DFT results

RaMn2Cm2O7 [I4/mmm] | r2SCAN+U | states at the Fermi level per eV per atom of its element (Ra 6d) 0.003 | states at the Fermi level per eV per atom of its element (Mn 3d) 0.22 | states at the Fermi level per eV per atom of its element (Cm 6d) 0.006 | states at the Fermi level per eV per atom of its element (Cm 5f) 0.006 | states at the Fermi level per eV per atom of its element (O 2p) 0.058
PtRh3Sr2As4 [P-4m2] | r²SCAN | states at the Fermi level per eV per atom of its element (Sr 4d) 0.34 | states at the Fermi level per eV per atom of its element (Rh 4d) 0.76 | states at the Fermi level per eV per atom of its element (Pt 5d) 0.59 | states at the Fermi level per eV per atom of its element (As 4s) 0.052 | states at the Fermi level per eV per atom of its element (As 4p) 0.40
Sn2ZnAu6 [Cmmm] | r²SCAN | states at the Fermi level per eV per atom of its element (Au 5d) 0.093 | states at the Fermi level per eV per atom of its element (Zn 3d) 0.007 | states at the Fermi level per eV per atom of its element (Sn 5s) 0.13 | states at the Fermi level per eV per atom of its element (Sn 5p) 0.50
Sn3Ta12Sb [Pmmm] | r²SCAN | states at the Fermi level per eV per atom of its element (Ta 5d) 1.17 | states at the Fermi level per eV per atom of its element (Sn 5s) 0.017 | states at the Fermi level per eV per atom of its element (Sn 5p) 0.16 | states at the Fermi level per eV per atom of its element (Sb 5s) 0.013 | states at the Fermi level per eV per atom of its element (Sb 5p) 0.10
InAu5Sr12 [Immm] | r²SCAN | states at the Fermi level per eV per atom of its element (Sr 4d) 0.74 | states at the Fermi level per eV per atom of its element (Au 5d) 0.034 | states at the Fermi level per eV per atom of its element (In 5s) 0.008 | states at the Fermi level per eV per atom of its element (In 5p) 1.32
SnPd2IrSc4 [R-3m] | r²SCAN | states at the Fermi level per eV per atom of its element (Sc 3d) 0.60 | states at the Fermi level per eV per atom of its element (Ir 5d) 0.20 | states at the Fermi level per eV per atom of its element (Pd 4d) 0.21 | states at the Fermi level per eV per atom of its element (Sn 5s) 0.029 | states at the Fermi level per eV per atom of its element (Sn 5p) 0.18
Ir6Ni5Cr [C2/m] | r²SCAN | states at the Fermi level per eV per atom of its element (Cr 3d) 1.25 | states at the Fermi level per eV per atom of its element (Ni 3d) 0.86 | states at the Fermi level per eV per atom of its element (Ir 5d) 0.98
Rb2KCu2Cl7 [I4/mmm] | r2SCAN+U+rVV10 | states at the Fermi level per eV per atom of its element (Cu 3d) 0.38 | states at the Fermi level per eV per atom of its element (Cl 3p) 0.13
InZnNb2 [P4/mmm] | r²SCAN | states at the Fermi level per eV per atom of its element (Nb 4d) 0.61 | states at the Fermi level per eV per atom of its element (Zn 3d) 0.014 | states at the Fermi level per eV per atom of its element (In 5s) 0.021 | states at the Fermi level per eV per atom of its element (In 5p) 0.098
GeIrS4 [C2/m] | r2SCAN+rVV10 | states at the Fermi level per eV per atom of its element (Ge 4s) 0.014 | states at the Fermi level per eV per atom of its element (Ge 4p) 0.076 | states at the Fermi level per eV per atom of its element (Ir 5d) 1.46 | states at the Fermi level per eV per atom of its element (S 3p) 0.77
rock-salt MnN [Fm-3m] | r²SCAN | states at the Fermi level per eV per atom of its element (Mn 3d) 0.37 | states at the Fermi level per eV per atom of its element (N 2p) 0.19
Ga3ZnRh4Sr2 [P-4m2] | r²SCAN | states at the Fermi level per eV per atom of its element (Sr 4d) 0.22 | states at the Fermi level per eV per atom of its element (Rh 4d) 0.36 | states at the Fermi level per eV per atom of its element (Zn 3d) 0.010 | states at the Fermi level per eV per atom of its element (Ga 4s) 0.057 | states at the Fermi level per eV per atom of its element (Ga 4p) 0.40
InZrPt2 [P63/mmc] | r²SCAN | states at the Fermi level per eV per atom of its element (Pt 5d) 0.22 | states at the Fermi level per eV per atom of its element (Zr 4d) 0.81 | states at the Fermi level per eV per atom of its element (In 5s) 0.029 | states at the Fermi level per eV per atom of its element (In 5p) 0.55
ScPd2Cu [Fm-3m] | r²SCAN | states at the Fermi level per eV per atom of its element (Sc 3d) 0.63 | states at the Fermi level per eV per atom of its element (Pd 4d) 0.28 | states at the Fermi level per eV per atom of its element (Cu 3d) 0.12
Mn2CrSe4 [P-1] | r²SCAN | states at the Fermi level per eV per atom of its element (Mn 3d) 0.15 | states at the Fermi level per eV per atom of its element (Cr 3d) 0.14 | states at the Fermi level per eV per atom of its element (Se 4p) 0.15
SrPt2AlGe [P4/nmm] | r²SCAN | states at the Fermi level per eV per atom of its element (Sr 4d) 0.45 | states at the Fermi level per eV per atom of its element (Pt 5d) 0.40 | states at the Fermi level per eV per atom of its element (Al 3p) 0.60 | states at the Fermi level per eV per atom of its element (Ge 4s) 0.051 | states at the Fermi level per eV per atom of its element (Ge 4p) 0.49
IrSc4Cl4 [C2/c] | r²SCAN | states at the Fermi level per eV per atom of its element (Sc 3d) 0.80 | states at the Fermi level per eV per atom of its element (Ir 5d) 0.19 | states at the Fermi level per eV per atom of its element (Cl 3p) 0.017
La6Ge2Bi [Immm] | r²SCAN | states at the Fermi level per eV per atom of its element (La 5d) 0.84 | states at the Fermi level per eV per atom of its element (La 4f) 0.080 | states at the Fermi level per eV per atom of its element (Ge 4s) 0.016 | states at the Fermi level per eV per atom of its element (Ge 4p) 0.15 | states at the Fermi level per eV per atom of its element (Bi 6s) 0.007 | states at the Fermi level per eV per atom of its element (Bi 6p) 0.090
InZn2Sr2 [C2/c] | r²SCAN | states at the Fermi level per eV per atom of its element (Sr 4d) 0.52 | states at the Fermi level per eV per atom of its element (Zn 3d) 0.005 | states at the Fermi level per eV per atom of its element (In 5s) 0.025 | states at the Fermi level per eV per atom of its element (In 5p) 0.46
Al9Co2La [P6/mmm] | r²SCAN | states at the Fermi level per eV per atom of its element (La 5d) 0.92 | states at the Fermi level per eV per atom of its element (La 4f) 0.093 | states at the Fermi level per eV per atom of its element (Co 3d) 0.50 | states at the Fermi level per eV per atom of its element (Al 3p) 0.094
ZrRh4Zn2Sn [P4/mmm] | r²SCAN | states at the Fermi level per eV per atom of its element (Zr 4d) 0.16 | states at the Fermi level per eV per atom of its element (Rh 4d) 0.20 | states at the Fermi level per eV per atom of its element (Zn 3d) 0.004 | states at the Fermi level per eV per atom of its element (Sn 5s) 0.034 | states at the Fermi level per eV per atom of its element (Sn 5p) 0.18
AgPd4Ca2Sb3 [P-4m2] | r²SCAN | states at the Fermi level per eV per atom of its element (Ca 3d) 0.33 | states at the Fermi level per eV per atom of its element (Pd 4d) 0.33 | states at the Fermi level per eV per atom of its element (Ag 4d) 0.060 | states at the Fermi level per eV per atom of its element (Sb 5s) 0.041 | states at the Fermi level per eV per atom of its element (Sb 5p) 0.61
Ga8Pt3Y3 [C2/m] | r²SCAN | states at the Fermi level per eV per atom of its element (Y 4d) 0.49 | states at the Fermi level per eV per atom of its element (Pt 5d) 0.18 | states at the Fermi level per eV per atom of its element (Ga 4s) 0.036 | states at the Fermi level per eV per atom of its element (Ga 4p) 0.21
Sc2Ni9Cu [P4/mmm] | r²SCAN | states at the Fermi level per eV per atom of its element (Sc 3d) 0.28 | states at the Fermi level per eV per atom of its element (Ni 3d) 0.85 | states at the Fermi level per eV per atom of its element (Cu 3d) 0.44
PbNa3K2 [R-3m] | r²SCAN | states at the Fermi level per eV per atom of its element (Pb 6s) 0.13 | states at the Fermi level per eV per atom of its element (Pb 6p) 0.70
SrPd3Ga4 [P4/mmm] | r²SCAN | states at the Fermi level per eV per atom of its element (Sr 4d) 0.35 | states at the Fermi level per eV per atom of its element (Pd 4d) 0.23 | states at the Fermi level per eV per atom of its element (Ga 4s) 0.077 | states at the Fermi level per eV per atom of its element (Ga 4p) 0.39
Sc5Si2Bi [I4/mcm] | r²SCAN | states at the Fermi level per eV per atom of its element (Sc 3d) 0.99 | states at the Fermi level per eV per atom of its element (Si 3p) 0.13 | states at the Fermi level per eV per atom of its element (Bi 6s) 0.007 | states at the Fermi level per eV per atom of its element (Bi 6p) 0.055
In3PtRhY3Ge [P-6] | r²SCAN | states at the Fermi level per eV per atom of its element (Ge 4p) 0.20
Ag3Pt8Y [R3m] | r²SCAN | states at the Fermi level per eV per atom of its element (Y 4d) 0.41 | states at the Fermi level per eV per atom of its element (Pt 5d) 0.57 | states at the Fermi level per eV per atom of its element (Ag 4d) 0.036
SnPd8As2 [P-1] | r²SCAN | states at the Fermi level per eV per atom of its element (Pd 4d) 0.26 | states at the Fermi level per eV per atom of its element (Sn 5s) 0.096 | states at the Fermi level per eV per atom of its element (Sn 5p) 0.37 | states at the Fermi level per eV per atom of its element (As 4s) 0.046 | states at the Fermi level per eV per atom of its element (As 4p) 0.35
GaPt3Pd [Cmcm] | r²SCAN | states at the Fermi level per eV per atom of its element (Pd 4d) 0.81 | states at the Fermi level per eV per atom of its element (Pt 5d) 0.78 | states at the Fermi level per eV per atom of its element (Ga 4s) 0.052 | states at the Fermi level per eV per atom of its element (Ga 4p) 0.17
Mg4Pt15Sn [P4/mmm] | r²SCAN | states at the Fermi level per eV per atom of its element (Pt 5d) 0.86 | states at the Fermi level per eV per atom of its element (Sn 5s) 0.081 | states at the Fermi level per eV per atom of its element (Sn 5p) 0.16